Ca2MnGeO6 (P21/c); r²SCAN+U; hole mass (at 4° from the normal to the ab plane) 4.1 m_e; hole mass (at 4° from a) 4.3 m_e; hole mass (along b) 6.2 m_e
LiCrP2Se6 (C2); r²SCAN+rVV10; hole mass (along b) 1.1 m_e; hole mass (at 10° from the normal to the bc plane) 1.3 m_e; hole mass (at 10° from c) 2.0 m_e
La2MgPt3Ge4 (P-4m2); r²SCAN; shear modulus 48.3 GPa; Young's modulus 127 GPa; Poisson ratio 0.32; density 9.81 g/cm³; hydrostatic bulk modulus 117 GPa; universal anisotropy index 0.32
thortveitite-type Mg2As2O7 (C2/m); r²SCAN; formation energy -2.05 eV/atom
Zr2Ni6Cu (C2/m); r²SCAN; elastic constant (C46) 10.9 GPa
NiTh6Cl15 (Im-3m); HSE06; sizes of the largest moments within atomic spheres (Ni) 0.46 μB
Ra3In2O5F2 (I4/mmm); r²SCAN; hole mass (in the ab plane) 0.58 m_e
GeVO4 (I-4); r²SCAN+U; volume 17.8 Å³/atom
Na2Pd3S4 (Fddd); r²SCAN; volume 20.7 Å³/atom
SmRh2B2C (I4/mmm); r²SCAN; elastic constant (C11) 288 GPa; elastic constant (C12) 185 GPa; elastic constant (C13) 159 GPa; elastic constant (C33) 311 GPa; elastic constant (C44) 35.8 GPa; elastic constant (C66) 149 GPa
RbCuPdF5 (Pnma); r²SCAN; hole mass (along a) 1.3 m_e; hole mass (along c) 5.7 m_e; hole mass (along b) 38 m_e
CaNiZn2 (Cmcm); r²SCAN; quadrupole coupling size (Ni) 7.82 MHz; highest NQR line (Ni) 3.92 MHz; field gradient Vzz (Zn) 4.95 ×10²¹ V/m²; field gradient's asymmetry (Zn) 0.57; quadrupole coupling size (Zn) 14.6 MHz; highest NQR line (Zn) 4.15 MHz
La3NiIr (C2/m); r²SCAN; calculated band gap with spin-orbit coupling 0.00 eV
YPbH (P-6m2); r²SCAN; reflectance (450 nm) 54 %; reflectance (550 nm) 49 %; reflectance (633 nm) 45 %; reflectance (650 nm) 44 %
Sc4AgGa2Al (R-3m); r²SCAN; field gradient Vzz (Ag) 0.57 ×10²¹ V/m²; field gradient's asymmetry (Ag) 0.00; field gradient Vzz (Ga) 0.66 ×10²¹ V/m²; field gradient's asymmetry (Ga) 0.00; quadrupole coupling size (Ga) 2.74 MHz; highest NQR line (Ga) 1.37 MHz
Fe2TaS3 (P21/m); r²SCAN+rVV10; sizes of spin moments (with spin-orbit coupling, Ta) 0.31 μB; net spin moment (with spin-orbit coupling) 4.92 μB per formula unit